{"compound": "bare Nb(110)", "system": "ordered monolayer of the thiol C8H18S (R-SH → RS* + ½ H2, R = octyl), 5.21 molecules per nm², 2 per cell", "method": "rev-vdW-DF2", "number of tail bonds in the gauche conformation [per cell]": 0, "average number of bonds to the surface [per molecule]": 3.5, "mean bond length between adsorbate S and surface Nb [Å]": 2.53}
{"compound": "bare β-Mo2N-type tetragonal W2N(001)", "system": "ordered monolayer of the phosphonic acid C4H11O3P (R-PO(OH)2 → RPO3H* + ½ H2, R = butyl), coverage 3.64 molecules nm⁻², 2 per surface cell", "method": "rev-vdW-DF2", "number of tail bonds in the gauche conformation [per cell]": 0, "average number of bonds to the surface [per molecule]": 2.5, "mean bond length between adsorbate O and surface W [Å]": 2.20}
{"compound": "hydroxylated monoclinic HfO2(-111), with 2.3 terminal OH and 2.3 bridging OH per nm²", "system": "ordered monolayer of the silanetriol C4H12O3Si (O-H* + R-Si(OH)3 → O-Si(OH)2R* + H2O, R = butyl), 4.58 molecules per nm², 2 per cell", "method": "rev-vdW-DF2", "remark": "the silanes aren't cross-linked", "number of tail bonds in the gauche conformation [per cell]": 0, "average number of bonds to the surface [per molecule]": 2, "mean bond length between adsorbate Si and surface O [Å]": 1.65, "mean bond length between adsorbate O and surface Hf [Å]": 2.30}
{"compound": "bare ZrN(100)", "system": "ordered monolayer of the carboxylic acid C19H38O2 (R-COOH → RCOO* + ½ H2, R = octadecyl), 4.77 molecules per nm², 1 per cell", "method": "rev-vdW-DF2", "number of tail bonds in the gauche conformation [per cell]": 0, "average number of bonds to the surface [per molecule]": 2, "mean bond length between adsorbate O and surface Zr [Å]": 2.20}
{"compound": "diamond(111) fully terminated by H, one H per top-layer C atom", "system": "ordered monolayer of the alkene C6H12 (C-H* + R-CH=CH2 → C-CH2CH2R*, R = butyl), coverage 3.65 molecules nm⁻², 1 per surface cell", "method": "rev-vdW-DF2", "number of tail bonds in the gauche conformation [per cell]": 0, "average number of bonds to the surface [per molecule]": 1, "bond length from the molecule's C to the surface's C [Å]": 1.59}
{"compound": "clean Al(111)", "system": "ordered monolayer of the carboxylic acid C9H18O2 (R-COOH → RCOO* + ½ H2, R = octyl), coverage 4.15 molecules nm⁻², 2 per surface cell", "method": "rev-vdW-DF2", "number of tail bonds in the gauche conformation [per cell]": 0, "average number of bonds to the surface [per molecule]": 2, "mean bond length between adsorbate O and surface Al [Å]": 1.92}
{"compound": "clean Ta(110)", "system": "ordered monolayer of the amine C8H19N (R-NH2 → RNH2*, R = octyl), coverage 3.72 molecules nm⁻², 2 per surface cell", "method": "rev-vdW-DF2", "number of tail bonds in the gauche conformation [per cell]": 0, "average number of bonds to the surface [per molecule]": 1, "mean bond length between adsorbate N and surface Ta [Å]": 2.33}
{"compound": "clean Ag(111)", "system": "ordered monolayer of the phosphonic acid C6H6F9O3P (R-PO(OH)2 → RPO3H* + ½ H2, R = 1H,1H,2H,2H-perfluorohexyl), coverage 2.32 molecules nm⁻², 1 per surface cell", "method": "rev-vdW-DF2", "number of tail bonds in the gauche conformation [per cell]": 0, "average number of bonds to the surface [per molecule]": 3, "mean bond length between adsorbate O and surface Ag [Å]": 2.41}
{"compound": "bare Rh(111)", "system": "ordered monolayer of the sulfonic acid C4H10O3S (R-SO3H → RSO3* + ½ H2, R = butyl), 4.02 molecules per nm², 1 per cell", "method": "rev-vdW-DF2", "number of tail bonds in the gauche conformation [per cell]": 0, "average number of bonds to the surface [per molecule]": 3, "mean bond length between adsorbate O and surface Rh [Å]": 2.22}
{"compound": "clean RuAl(110)", "system": "ordered monolayer of the sulfonic acid C18H38O3S (R-SO3H → RSO3* + ½ H2, R = octadecyl), coverage 3.19 molecules nm⁻², 2 per surface cell", "method": "rev-vdW-DF2", "remark": "r2SCAN+rVV10's magnetism here may be an artefact", "number of tail bonds in the gauche conformation [per cell]": 0, "average number of bonds to the surface [per molecule]": 2.5, "mean bond length between adsorbate O and surface Al [Å]": 2.00, "mean bond length between adsorbate O and surface Ru [Å]": 2.22}
{"compound": "bare NiAl(110)", "system": "ordered monolayer of the alkyne C6H10 (R-C≡CH → RCC* + ½ H2, R = butyl), 3.46 molecules per nm², 2 per cell", "method": "rev-vdW-DF2", "number of tail bonds in the gauche conformation [per cell]": 0, "average number of bonds to the surface [per molecule]": 5, "mean bond length between adsorbate C and surface Ni [Å]": 2.01, "mean bond length between adsorbate C and surface Al [Å]": 2.25}
{"compound": "clean Pt(111)", "system": "ordered monolayer of the phosphonic acid C12H24F3O3P (R-PO(OH)2 → RPO3H* + ½ H2, R = 12,12,12-trifluorododecyl), coverage 3.75 molecules nm⁻², 1 per surface cell", "method": "rev-vdW-DF2", "number of tail bonds in the gauche conformation [per cell]": 0, "average number of bonds to the surface [per molecule]": 2, "mean bond length between adsorbate O and surface Pt [Å]": 2.17}
{"compound": "clean MgO(100)", "system": "ordered monolayer of the amine C10H6F17N (R-NH2 → RNH2*, R = 1H,1H,2H,2H-perfluorodecyl), coverage 3.79 molecules nm⁻², 2 per surface cell", "method": "rev-vdW-DF2", "number of tail bonds in the gauche conformation [per cell]": 0, "average number of bonds to the surface [per molecule]": 1, "mean bond length between adsorbate N and surface Mg [Å]": 2.30}
{"compound": "rutile TiO2, clean (110) surface", "system": "ordered monolayer of the sulfonic acid C12H26O3S (R-SO3H → RSO3* + H*, R = dodecyl, H* on a surface anion), coverage 3.49 molecules nm⁻², 2 per surface cell", "method": "rev-vdW-DF2", "remark": "sensitive to the slab's thickness", "number of tail bonds in the gauche conformation [per cell]": 0, "average number of bonds to the surface [per molecule]": 1.5, "mean bond length between adsorbate O and surface Ti [Å]": 2.07}
{"compound": "bare AlN(10-10)", "system": "ordered monolayer of the sulfonic acid C4H10O3S (R-SO3H → RSO3* + H*, R = butyl, H* on a surface anion), 2.59 molecules per nm², 2 per cell", "method": "rev-vdW-DF2", "number of tail bonds in the gauche conformation [per cell]": 0, "average number of bonds to the surface [per molecule]": 2, "mean bond length between adsorbate O and surface Al [Å]": 1.87}
{"compound": "clean GaN(10-10)", "system": "ordered monolayer of the phosphonic acid C10H6F17O3P (R-PO(OH)2 → RPO3H* + H*, R = 1H,1H,2H,2H-perfluorodecyl, H* on a surface anion), coverage 3.04 molecules nm⁻², 1 per surface cell", "method": "rev-vdW-DF2", "remark": "protons moved, so the layer isn't quite the equation's product", "number of tail bonds in the gauche conformation [per cell]": 0, "average number of bonds to the surface [per molecule]": 2, "mean bond length between adsorbate O and surface Ga [Å]": 1.85}